First-principles data

| Formula | Space group | Method | Bulk modulus [GPa] |
|---|---|---|---|
| SrMnF6 | R-3 | r²SCAN+U | 16 |